Computed values

Al5Co2 [P63/mmc], evaluated at temperature T = 300 K; r2SCAN; median free path (heat carriers) 30 nm; median speed (heat carriers) 4.1 km/s; median lifetime (heat carriers) 7.3 ps
BaSiTeO6 [P312], evaluated at temperature T = 600 K; r2SCAN; median free path (heat carriers) 12 nm; median speed (heat carriers) 2.8 km/s; median lifetime (heat carriers) 4.8 ps
Al3GaN4 [Cm], evaluated at temperature T = 300 K; r2SCAN; median free path (heat carriers) 570 nm; median speed (heat carriers) 5.1 km/s; median lifetime (heat carriers) 93 ps
CdSiAsP [I212121], evaluated at temperature T = 600 K; r2SCAN; median free path (heat carriers) 130 nm; median speed (heat carriers) 2.5 km/s; median lifetime (heat carriers) 38 ps